- decomposition of adsorbed Co(CO)₃(NO) to adsorbed Co(CO)₃ and NO over Al/Co-terminated CoAl(110) with 17.6 preadsorbed cobalt atoms per square nanometer, 0.91 nm² cell: harmonic transition-state theory on rev-vdW-DF2 (remark: this method missed its lab check on clean surfaces' barriers; no saddle was found on the path; may be too fast, as any rise to the separated fragments isn't counted) log10 γ at 300 °C, γ = reaction probability per gas-surface collision 0.0
- amorphous InGaZnO4, In atom (neighbours O at 2.07, 2.11, 2.19, 2.27, 2.28 and 2.33 Å; nearest metal Zn at 2.99 Å; 6.43 Å from the defect) at an O vacancy holding one H (charge 0; as H on metal; the missing O was bonded to 1 In, 2 Ga and 1 Zn; nearest metals Ga at 1.8 Å, Zn at 2.1 Å, In at 2.3 Å, Ga at 2.4 Å and In at 3.3 Å): HSE06 on r²SCAN geometries (remark: not checked against measurements; a learned potential made the glass; it may ionize in a larger cell; this method's Ga and In couplings were 30 to 70% too small in two measured radicals; the isotropic part lacks core polarization; this form is never the stable one in HSE06) ¹¹⁵In isotropic hyperfine coupling constant 61.9 MHz, smallest-magnitude eigenvalue of the In-115 hyperfine matrix 60.7 MHz, ¹¹⁵In hyperfine coupling tensor principal component (intermediate in magnitude) 61.1 MHz, principal value of A(¹¹⁵In) with the largest magnitude 63.9 MHz
- Ga dangling bond with N_3 back-bonding and an added F, near the Si₃N₄/GaN interface on the polar faces, 0.6 Å into the GaN from interface 1, the Ga face, (0001), of GaN against Si3N4: TASK (remark: one site in one model; a metastable level in HSE06; the glass itself may hold the carrier; a lower structure may be missing; the passivant also bonds to other atoms; involves a charge at which the stack's own anions bond to each other; the carrier is trapped on other atoms nearby; the same calculation in HSE06 missed its lab check) ε(+2/+1) − E_VBM, GaN 0.01 eV, ε(+2/0) − E_VBM, GaN 0.10 eV
- gaseous Co(SiH3)(CO)3, name: tricarbonyl(silyl)cobalt: r²SCAN-D4//ωB97X-D3(BJ) (remark: not checked against measurements; the double hybrid and the other functionals disagree) adiabatic ionization potential with rearrangement of the cation 7.99 eV, adiabatic electron affinity (AEA) for forming the rearranged anion 2.35 eV, anion vertical detachment energy (after anion rearrangement) 2.89 eV
- the gas-phase dissociation WF4(NH2) → WF3(NH2) + F: CCSD(T)//ωB97X-D3(BJ) (remark: not checked against measurements) BDE(0 K) 5.18 eV
- isolated Ni adatom on Ag(110): RPBE (remark: the same calculation in r2SCAN+rVV10 missed its lab check on metal adatoms; the adatom is metastable, as it's lower once it enters or rearranges the surface) E_ads (vs. isolated atom, negative = bound) -2.676 eV
- the gas-phase ligand exchange W(CH3)F5 + Al(CH3)3 → W(CH3)2F4 + Al(CH3)2F: ωB97M-V//ωB97X-D3(BJ) (ωB97X-V for some structures) (remark: not checked against measurements) enthalpy of the singlet transition state for step 2 of 2 relative to the separated reactants at 298 K -89.8 kJ/mol
- non-crystalline Ga₂O₃, Ga atom (neighbours O at 1.85, 1.85, 1.87 and 1.88 Å; nearest metal Ga at 2.85 Å; 2.23 Å from the defect) at an O vacancy (charge +2; the missing O was bonded to 3 Ga; nearest metals Ga at 2.2 Å, Ga at 2.5 Å, Ga at 2.5 Å, Ga at 3.0 Å and Ga at 3.6 Å): LAK ΔSCF on r²SCAN geometries (remark: not checked against measurements; a learned potential made the glass; without the cell's charged background, about 0.2 eV higher per unit of positive charge) Ga 2p XPS binding energy shift vs. the mean over Ga atoms in the defect-free film 0.65 eV
- tantalum nitride (space group P6̄m2), cleavage through a sheet of S on N sites in the (10-10) plane, WC-type structure, 2.95 S per nm² or 1 per 4 primitive cells of the plane, neutral cell, cut between atomic planes 1.70 Å apart, with N outermost on one side and Ta on the other: r²SCAN+rVV10 on r²SCAN geometries (remark: not checked against measurements; r2SCAN probably overstates the clean faces' magnetism) W_sep(with S) − W_sep(pure) per S atom for rigid cleavage -2.81 eV, rigid-block cohesive strength estimated at the separation of maximum traction in r2SCAN 59.6 GPa, relative change in maximum cleavage stress with respect to the pristine crystal, estimated at the separation where the r²SCAN traction peaks -8.3 %
- tantalum disilicide (space group P6₂22), Hᵢ center, most stable site, H next to 2 Si and 2 Ta, H taken from H2 gas: r²SCAN+rVV10 on rescaled r²SCAN geometries (remark: not checked against measurements) heat of solution without zero-point correction 0.97 eV, dissolution energy with r2SCAN zero-point correction 1.04 eV
- m-hafnia, Sn_Hf–Si_Hf, charge +1, spin 1/2, about C1 symmetry, nucleus: O with 1 O at 2.14 Å and 3 Hf at 2.14 to 2.18 Å, with the most spin: hybrid DFT (HSE06) a_iso(¹⁷O) -78.5 MHz, anisotropic ¹⁷O hyperfine coupling constant b (A∥ = a + 2b) -97.8 MHz, quadrupolar coupling constant χ of oxygen-17 -8.95 MHz, electric field gradient asymmetry parameter 0.10, Voronoi spin population of the atom 0.605 electrons, net s-electron spin within the atom's projector augmented-wave sphere 0.014 electrons
- amorphous InGaZnO_x (In/Ga/Zn molar ratio 1/3/6), Ga atom (bonded to 4 O; to 5 O without the defect; 3.05 Å from the defect) at interstitial H (charge +1; as a hydroxyl; nearest metals Zn at 2.4 Å, Zn at 2.4 Å, Zn at 2.5 Å, Ga at 2.6 Å and Zn at 2.6 Å): DFT (r2SCAN) (remark: not checked against measurements; a learned potential made the glass; without the cell's charged background, about 0.2 eV higher per unit of positive charge; with the core hole its sign may differ) initial-state Ga 1s core-level shift (CLS) from the mean Ga binding energy in the defect-free film 0.08 eV, initial-state ΔBE(Ga 1s) vs. the same atom without the defect 0.01 eV
- amorphous InGaZnO_x (In/Ga/Zn molar ratio 2/1/1), 15 O atoms (those within 4 Å of the defect) at an O vacancy with one H 2.2 Å away (charge -1; as H on metal; the missing O was bonded to 1 In and 2 Ga; the metals nearest to the vacant site are Ga at 1.0 Å, Ga at 1.8 Å, In at 2.7 Å, In at 3.0 Å and Zn at 3.4 Å): DFT (r2SCAN) (remark: not checked against measurements; a learned potential made the glass; metals trap two of the electrons, and in HSE06 such forms are almost never as stable as charge +1; without the cell's charged background, about 0.2 eV higher per unit of positive charge) site-averaged initial-state O 1s CLBE shift relative to the same sites without the defect -0.10 eV
- amorphous Ga-Zn-O with Ga:Zn = 1:5, Ga atom (bonded to 4 O; 3.83 Å from the defect) at an O vacancy with one H 2.8 Å away (charge -1; as H on metal; the missing O was bonded to 1 Ga and 2 Zn; the metals nearest to the vacant site are Zn at 1.5 Å, Ga at 1.6 Å, Zn at 1.9 Å, Zn at 3.2 Å and Zn at 3.5 Å): LAK on r²SCAN geometries (remark: such values missed their lab check; a learned potential made the glass; metals trap two of the electrons, and in HSE06 such forms are almost never as stable as charge +1) ⁷¹Ga quadrupolar coupling constant C_Q 16.0 MHz
- H adsorbed on clean GaAs(110), coverage 11.8 nm⁻², removal of one surface atom as GaH3(g), 1.35 nm² cell: rev-vdW-DF2//r²SCAN+rVV10 (remark: not checked against measurements; a rebuilt layer, which a real surface needn't reach; an upper bound) ΔE_removal at the most favorable site found, with any ligands drawn from the surface 2.27 eV
- C₂H₅* → C₂H₄* + H* step on Al-terminated D0₂₃-ZrAl₃(110): harmonic transition-state theory on RPBE//rev-vdW-DF2 log10 of the forward rate coefficient in s⁻¹ at 200 °C -0.3, log10 of the forward rate coefficient in s⁻¹ at 300 °C 1.9, log10 of the forward rate coefficient in s⁻¹ at 400 °C 3.5, log10 of the reverse rate constant in s⁻¹ at 300 °C, per site at unit coverages 3.9
- F on O's site in amorphous In-Ga-Zn oxide (In:Ga:Zn = 2:1:3), at an O site originally bonded to Zn at 1.94 Å, Zn at 1.97 Å, In at 2.12 Å, In at 2.27 Å: hybrid DFT (HSE06) (remark: a learned potential made the glass; not checked against measurements; one site in one model) Fermi level, counted upwards from the conduction band minimum, at which the ion takes two electrons and parts into a neutral O vacancy and a distant ion (charge +1) 0.54 eV
- cubic Y2O3 (space group Ia-3), F on O's site next to N on O's site, charge +1, spin 1/2, about C1 symmetry, nucleus: Y with 4 O at 2.16 to 2.30 Å, 1 N at 2.31 Å and 1 F at 2.53 Å, 2.31 Å from the atom with the most spin: hybrid DFT (HSE06) (remark: the isotropic part lacks core polarization) isotropic hyperfine constant a of yttrium-89 8.39 MHz, axial component b of the ⁸⁹Y hyperfine tensor (where A∥ = a + 2b) -0.20 MHz
- O vacancy in the vicinity of the a-Al₂O₃/a-ZrO₂ interface, 0.1 Å into the amorphous Al2O3 from interface 1, at a site bonded to 2 Al + 1 Zr: TASK (remark: one site in one model; a metastable level in HSE06; the same calculation in HSE06 missed its lab check) ε(+1/0) − E_VBM, a-ZrO₂ 2.92 eV
- copper dialuminide (space group I4/mcm), Ru-O pair (Ru on Cu's site and interstitial O), θ phase structure, 96-site supercell, 3.82 Å apart, sharing 1 host neighbour, O beside 4 Al: DFT (r2SCAN) shortest O-Al interatomic distance 1.91 Å
- a single In adatom on Ru(0001), with a full layer of H in fcc hollows: r²SCAN+rVV10 shortest interatomic distance to H at the equilibrium adsorption site (lowest in energy) 2.36 Å, h_ad at the global-minimum site (zero at the clean surface's outermost atom) 1.72 Å, Bader charge at the most stable site 0.55 e, absolute Hirshfeld spin moment of the adatom at its most stable site 0.00 Bohr magnetons
- bond scission of adsorbed NH₂N that gives NH₂* and N* on platinum (111): optB88-vdW//rev-vdW-DF2 (remark: the same calculation in rev-vdW-DF2 missed its lab check) activation barrier relative to the adsorbed reactant 1.03 eV
- SiBr₂CH₃ adsorbed on Si-terminated ZrSi₂(021) (axes c < a < b): rev-vdW-DF2 Bader charge on the adsorbate (net) -0.32 e, adsorbate-induced work function change, one adsorbate per 0.92 nm² -0.36 eV, maximum harmonic vibrational wavenumber of the adsorbate 3024 cm^-1
- Ga dangling bond (backed by two As and one O) with added SH near the interface of Al2O3 on Ga-terminated GaAs(001), 0.7 Å into the GaAs from interface 1, the upper cation-terminated (001) face of GaAs against Al2O3: DFT (r2SCAN) (remark: one site in one model; the site was built around H, so may be tight; a lower structure may be missing; the passivant also bonds to other atoms; not checked against measurements) binding energy with respect to a gas-phase SH radical, positive when bound, with charge q = 0 before and after 2.77 eV, binding energy (positive if bound) relative to a free SH radical, Fermi level at the VBM of GaAs 1.99 eV, energy released on binding a free SH radical, Fermi level at the middle of the GaAs band gap 2.42 eV, SH dissociation energy to the free SH radical, Fermi level at the conduction-band edge of GaAs 2.77 eV
- SiHI₃* dissociation to SiHI₂* and I* on C54-phase TiSi₂(131) with mixed Si/Ti termination (indexed with a < b < c): rev-vdW-DF2 (remark: not checked against measurements) ΔE_rxn (species adsorbed separately) -1.02 eV
- Co lattice diffusion in face-centred cubic Ir: DFT (r2SCAN) (remark: this method missed its lab check) total activation energy for diffusion 4.07 eV
- amorphous In-Ga oxide (In:Ga = 1:2), O atom (bonded to 1 In and 3 Ga; 2.83 Å from the defect) at an O vacancy holding one H (charge +1; as H on metal; the missing O was bonded to 2 In and 1 Ga; nearest metals Ga at 1.9 Å, In at 2.7 Å, Ga at 3.0 Å, Ga at 3.2 Å and In at 3.2 Å): DFT (r2SCAN) (remark: not checked against measurements; a learned potential made the glass; without the cell's charged background, about 0.2 eV higher per unit of positive charge; with the core hole its sign may differ) initial-state O 1s core-level shift (CLS) from the mean O binding energy in the defect-free film -0.05 eV, initial-state ΔBE(O 1s) vs. the same atom without the defect -0.04 eV
- 2H-aluminum nitride, V_N–V_Al, net spin 1 μB at charge +1 and 0 μB at charge 0, in a metastable form at charge 0: HISS total mass-weighted distortion ΔQ (+1/0) 1.25 amu^½ Å, largest atom displacement on changing charge state, +1/0 0.12 Å
- acac ligand detachment from Rh(acac)3* to give Rh(acac)2* + acac* on Rh(111) with B preadsorbed at 23.5 × 10¹⁴ atoms/cm², 1.57 nm² cell, acac: acetylacetonate: harmonic transition-state theory on r²SCAN+rVV10//rev-vdW-DF2 (remark: the same calculation in rev-vdW-DF2 missed its lab check on clean surfaces' barriers; the layer has a lower arrangement that the search missed; the surface itself rearranges; the energy of spin polarization is rev-vdW-DF2's; the search may have missed a lower arrangement of the layer; DFT didn't follow the whole path; the slab's lower magnetic state isn't used; may be too fast, as any rise to the separated fragments isn't counted) log10 γ at 300 °C, γ = reaction probability per gas-surface collision -2.7
- amorphous In-Ga-Zn oxide (In:Ga:Zn = 1:2:1), O atom (bonded to 1 In and 2 Ga; 3.09 Å from the defect) at an O vacancy (charge 0; the missing O was bonded to 2 In and 1 Ga; nearest metals Zn at 1.5 Å, Ga at 1.8 Å, In at 2.2 Å, In at 2.4 Å and In at 3.7 Å): DFT (r2SCAN) (remark: not checked against measurements; a learned potential made the glass; with the core hole its sign may differ) initial-state O 1s core-level shift (CLS) from the mean O binding energy in the defect-free film -0.03 eV, initial-state ΔBE(O 1s) vs. the same atom without the defect 0.18 eV
- bare (110) surface of rutile TiO₂, surface Ti atom (bonded to 5 O, and to O of the adsorbate; 1.3 Å below the adsorbate-free surface's top heavy atom; one of 2 alike) beside reacted acetic acid (split into C2H3O2 (on Ti) and H (on O)), coverage 0.87 per nm²: HSE06 ΔSCF on r²SCAN+rVV10 geometries (remark: other products may be lower; less sure, as electrons probably drifted into a level that the hole pulls down; less sure for a transition metal in a compound) XPS chemical shift of Ti 2p3/2 from the substrate component 0.25 eV
- Co-site Mg at the Si-terminated CoSi₂(111)–BLG coincidence interface, one solute atom per 1.10 nm², matched at 3:7 surface cells, rotated by 10.9°, graphene strained by 0.1% and 0.1%: rev-vdW-DF2 (remark: not checked against measurements; an idealized interface, with no sites tried inside the graphene; the solute relaxes over 1 Å off that site) segregation energy from its most stable form, off the lattice sites beside an empty Co site, in bulk CoSi2 (negative if bound) (most stable site) -2.76 eV